Simulation summary

Task: estimate the ωB97M-V//r²SCAN+rVV10 result for the reaction Ga(CF3COO)2* + CF3COOH(g) → Ga(CF3COO)3* + H* (on O) at a top Ga atom (originally bonded to 3 O) on β-Ga$_{2}$O$_{3}$ (010), clean surface (surface unit cell of 1.37 nm²) (remark: not checked against measurements; a state may be metastable; crowded by its periodic images; the surface is metastable, as it has a lower form).
Answer: reaction energy of ligand uptake -2.00 eV

Q: What does r²SCAN+rVV10 give for the reaction Si* + F* + Si(CH3)3(OCH3)(g) → Si(OCH3)* + SiF(CH3)3(g) at a top Si atom (originally bonded to 3 N and 1 F) on β-Si$_{3}$N$_{4}$(0001) slab whose surface carries 6.0 F atoms and 6.0 NH species per nm² (surface unit cell of 1.50 nm²) (remark: not checked against measurements)?
A: The reaction energy of ligand uptake is -0.15 eV.

Task: estimate the HSE06-D3(BJ)//r²SCAN+rVV10 result for the reaction Al(NMe2)* + F* + Ga(NMe2)3(g) → Al(NMe2)2* + GaF(NMe2)2(g) at a top Al atom (originally bonded to 4 F and 2 O) on amorphous AlOF model (rebuilt surface, 1.39 nm² simulation cell) (remark: not checked against measurements; one site of one small amorphous model).
Answer: reaction energy of ligand uptake 0.15 eV

Q: What does RPBE//r²SCAN+rVV10 give for the reaction Cu(HCOO)* + Cl* + HCOOH(g) → Cu(HCOO)2* + HCl(g) at a top Cu atom (originally bonded to 4 Cl) on CuCl2(001) (1.67 nm² cell) (remark: not checked against measurements; a lower magnetic state may exist; a state may be metastable; its electronic state is in doubt)?
A: The reaction energy of ligand uptake is 0.93 eV.

Q: What does rev-vdW-DF2//r²SCAN+rVV10 give for the reaction HfI* + F* + SiI4(g) → HfI2* + SiFI3(g) at a top Hf atom (originally bonded to 6 F) on (100) HfF$_{4}$ surface (surface unit cell of 1.52 nm²) (remark: not checked against measurements; a state may be metastable)?
A: The reaction energy of ligand uptake is 0.09 eV.

Task: estimate the r²SCAN+rVV10 result for the reaction Zr* + F* + CF3COOH(g) → Zr(CF3COO)* + HF(g) at a top Zr atom (originally bonded to 6 F) on β-ZrF$_{4}$(100) surface (surface unit cell of 1.54 nm²) (remark: not checked against measurements).
Answer: reaction energy of ligand uptake -0.41 eV

Task: estimate the ωB97M-V//r²SCAN+rVV10 result for the reaction Ga(CH3)* + F* + Al(CH3)3(g) → Ga(CH3)2* + AlF(CH3)2(g) at a top Ga atom (originally bonded to 3 N and 3 F) on GaN(0001), with three F for every four top Ga atoms (surface unit cell of 1.40 nm²) (remark: not checked against measurements; a state may be metastable; the polar slab has an unscreened field).
Answer: reaction energy of ligand uptake 1.35 eV

Task: estimate the rev-vdW-DF2//r²SCAN+rVV10 result for the reaction Hf* + Cl* + C2H6(g) → Hf(C2H5)* + HCl(g) at a top Hf atom (originally bonded to 4 O and 3 Cl) on chlorinated ($\bar{1}$11) facet of m-HfO$_{2}$ carrying 9.2 Cl per square nanometre (surface unit cell of 1.31 nm²) (remark: not checked against measurements; includes the strain of a crowded layer; may include a rearrangement of the surface).
Answer: reaction energy of ligand uptake 1.59 eV

Q: What does ωB97M-V//r²SCAN+rVV10 give for the reaction Zn(NH2)* + F* + NH3(g) → Zn(NH2)2* + HF(g) at a top Zn atom (originally bonded to 4 F and 1 O) on fluorinated wz-ZnO(10$\bar{1}$0), 11.9 F nm⁻² (surface unit cell of 1.34 nm²) (remark: not checked against measurements; the surface is metastable, as it has a lower form)?
A: The reaction energy of ligand uptake is 0.33 eV.

Q: What does HSE06-D3(BJ)//r²SCAN+rVV10 give for the reaction MgBr* + F* + SiBr4(g) → MgBr2* + SiFBr3(g) at a top Mg atom (originally bonded to 5 F) on MgF2(110) (1.58 nm² cell) (remark: not checked against measurements; a state may be metastable)?
A: The reaction energy of ligand uptake is -0.26 eV.

Task: estimate the rev-vdW-DF2//r²SCAN+rVV10 result for the reaction Ga* + NH3(g) → Ga(NH3)* at a top Ga atom (originally bonded to 5 F) on fivefold site on the (01$\bar{1}$2) surface of GaF$_{3}$ (surface unit cell of 2.01 nm²) (remark: not checked against measurements).
Answer: reaction energy of ligand uptake -2.30 eV

Task: estimate the rev-vdW-DF2//r²SCAN+rVV10 result for the reaction In(CH3)2* + F* + Al(CH3)3(g) → In(CH3)3* + AlF(CH3)2(g) at a top In atom (originally bonded to 3 O and 3 F) on fluorinated bixbyite In$_{2}$O$_{3}$(111), F areal density 3.4 × 10¹⁴ cm⁻² (surface unit cell of 1.78 nm²) (remark: not checked against measurements; a state may be metastable).
Answer: reaction energy of ligand uptake 0.00 eV

Q: What does RPBE//r²SCAN+rVV10 give for the reaction AlBr2* + F* + HBr(g) → AlBr3* + HF(g) at a top Al atom (originally bonded to 2 O and 2 F) on amorphous Al$_{2}$O$_{3}$ with 7.2 F/nm² (surface unit cell of 1.11 nm²) (remark: not checked against measurements; a state may be metastable; one patch of a glass that a learned potential made; the surface is metastable, as it has a lower form)?
A: The reaction energy of ligand uptake is 1.33 eV.

Q: What does r²SCAN+rVV10 give for the reaction Sc* + F* + SiBr4(g) → ScBr* + SiFBr3(g) at a top Sc atom (originally bonded to 5 F) on fivefold site on the (100) surface of ScF$_{3}$ (surface unit cell of 1.62 nm²) (remark: not checked against measurements)?
A: The reaction energy of ligand uptake is -0.59 eV.

Task: estimate the r²SCAN+rVV10 result for the reaction LaBr* + F* + HBr(g) → LaBr2* + HF(g) at a top La atom (originally bonded to 9 F) on (0001) LaF$_{3}$ surface (surface unit cell of 1.33 nm²) (remark: not checked against measurements).
Answer: reaction energy of ligand uptake -0.21 eV

Task: estimate the RPBE//r²SCAN+rVV10 result for the reaction Sn* + F* + HCOOH(g) → Sn(HCOO)* + HF(g) at a top Sn atom (originally bonded to 5 O and 1 F) on rutile SnO$_{2}$(110) fluorinated to a coverage of 9.3 F atoms/nm² (surface unit cell of 1.29 nm²) (remark: not checked against measurements; a state may be metastable; sensitive to the slab's thickness).
Answer: reaction energy of ligand uptake 0.57 eV

Q: What does RPBE//r²SCAN+rVV10 give for the reaction Zn* + pyridine(g) → Zn(py)* (py = pyridine) at a top Zn atom (originally bonded to 4 Cl) on (100) surface of δ-ZnCl$_{2}$ (surface unit cell of 1.82 nm²) (remark: not checked against measurements)?
A: The reaction energy of ligand uptake is -0.09 eV.

Q: What does rev-vdW-DF2//r²SCAN+rVV10 give for the reaction HfCl* + F* + HCl(g) → HfCl2* + HF(g) at a top Hf atom (originally bonded to 6 F) on amorphous HfOF$_{2}$ model (surface unit cell of 1.39 nm²) (remark: not checked against measurements; one site of one small amorphous model)?
A: The reaction energy of ligand uptake is 0.25 eV.

Task: estimate the ωB97M-V//r²SCAN+rVV10 result for the reaction Cu* + Cl* + NH3(g) → Cu(NH2)* + HCl(g) at a top Cu atom (originally bonded to 3 Cl) on (110) CuCl surface (surface unit cell of 1.60 nm²) (remark: not checked against measurements; the whole slab distorted, so it may not be the real surface).
Answer: reaction energy of ligand uptake 0.94 eV

Task: estimate the ωB97M-V//r²SCAN+rVV10 result for the reaction Li* + pyridine(g) → Li(py)* (py = pyridine) at a top Li atom (originally bonded to 5 F) on (100) LiF surface (surface unit cell of 1.18 nm²) (remark: not checked against measurements).
Answer: reaction energy of ligand uptake -0.50 eV

Task: estimate the RPBE//r²SCAN+rVV10 result for the reaction Hf* + F* + CF3COOH(g) → Hf(CF3COO)* + HF(g) at a top Hf atom (originally bonded to 6 F) on (100) HfF$_{4}$ surface (surface unit cell of 1.52 nm²) (remark: not checked against measurements).
Answer: reaction energy of ligand uptake 0.48 eV

Task: estimate the rev-vdW-DF2//r²SCAN+rVV10 result for the reaction Si* + F* + Si(CH3)3(OCH3)(g) → Si(OCH3)* + SiF(CH3)3(g) at a top Si atom (originally bonded to 3 O and 1 F) on α-cristobalite SiO$_{2}$(101) with 4.9 F atoms per nm² (surface unit cell of 1.63 nm²) (remark: not checked against measurements).
Answer: reaction energy of ligand uptake -0.27 eV

Q: What does HSE06-D3(BJ)//r²SCAN+rVV10 give for the reaction YCl3* + NH3(g) → YCl3(NH3)* at a top Y atom (originally bonded to 5 O) on bare bixbyite Y2O3(111) (1.94 nm² cell) (remark: not checked against measurements; a state may be metastable)?
A: The reaction energy of ligand uptake is 0.10 eV.

Task: estimate the HSE06-D3(BJ)//r²SCAN+rVV10 result for the reaction Al* + F* + HI(g) → AlI* + HF(g) at the added Al atom (originally bonded to 5 F) on AlF$_{3}$/α-AlF$_{3}$(01$\bar{1}$2) with one AlF$_{3}$ unit added (surface unit cell of 1.92 nm²) (remark: not checked against measurements).
Answer: reaction energy of ligand uptake 0.33 eV